Simulation summary

[r²SCAN ΔSCF on r²SCAN+rVV10 geometries] p(2×2) asymmetric-dimer reconstruction of clean Ge(100), surface Ge atom (bonded to 3 Ge, and to Sn of the adsorbate; 0.8 Å below the adsorbate-free surface's top heavy atom) beside the adsorbed product of the step Sn(NMe2)4 → Sn(NMe2)3* + NMe2*, 0.78 nm⁻² coverage (remark: its lab check passed, but had no case like this; a 3p hole stands in for the 3d one; the product may have lower forms): Ge 3d5/2 binding energy (referenced to the vacuum level of the adsorbate-free surface, calibrated to one measured line) = 34.23 eV, Ge 3d5/2 CLS relative to the substrate component = 0.44 eV, initial-state part of BE(Ge 3d5/2) − BE(substrate Ge 3d5/2) = 0.42 eV, final-state contribution to the Ge 3d5/2 core-level shift relative to the substrate peak = 0.02 eV
[HSE06 ΔSCF on r²SCAN+rVV10 geometries] bare Si0.5Ge0.5(100) in the p(2×2) buckled-dimer reconstruction, surface Ge atom (bonded to 2 Ge and Si, and to C of the adsorbate; 0.4 Å below the adsorbate-free surface's top heavy atom) beside reacted InMe3 (split into CH3In (on Ge and Si), CH3 (on Ge) and CH3 (on Si)), 0.82 nm⁻² coverage (remark: its lab check passed, but had no case like this; one random arrangement of the alloy; a 3p hole stands in for the 3d one; other products may be lower): Ge 3d5/2 binding energy (referenced to the vacuum level of the adsorbate-free surface, calibrated to one measured line) = 34.18 eV, Ge 3d5/2 CLS relative to the substrate component = 0.25 eV